We ran LAK on Al1 B2 N3 (100) (Imm2) (slab thickness = 4.1 Å) (remark: doubtful: it includes the strain energy of another functional's geometry) and found that its γ_surf is 2.13 J/m².
We ran r²SCAN on Au9 Hg1 Sn2 (100) (C2) (slab thickness = 4.4 Å) and found that its vacuum work function is 4.70 eV.